{"compound": "amorphous HfO2 film surface with an areal OH density of 6.7/nm²", "system": "reaction O-H* + Hf(OiPr)4 → O-Hf(OiPr)3* + iPrOH (Hf(OiPr)4 = tetraisopropoxohafnium) at a full inhibitor layer of bis(dimethylamino)dimethylsilane (bound by SiMe2(NMe2)2 + H* → SiC4H12N* + C2H7N; 1.7 per nm²), 10 Pa gas pressure, 1.19 nm² cell", "method": "transition-state theory on HSE06-D3(BJ)//r²SCAN+rVV10", "remark": "not checked against measurements; a surface atom is drawn up, over an unknown barrier; crowded by its periodic images; from a constrained structure, not a true saddle; one patch of a glass that a learned potential made; the top may be a constrained point on the way into the layer; with estimated vibrations", "log10 of the net rate per site in s⁻¹, ignoring competing reactions (150 °C)": -8.3, "log10 of the net rate per site in s⁻¹, ignoring competing reactions (250 °C)": -7.6, "log10 of the net rate per site in s⁻¹, ignoring competing reactions (350 °C)": -7.2}